crystal & space group & theory & V/N [Å³ per atom] \\
\hline
NbMoPtNi & #47 & MACE-MPA-0 (machine-learned potential) & 14.9 \\
chromium trihydride & #221 & DFT (PBEsol) & 5.0 \\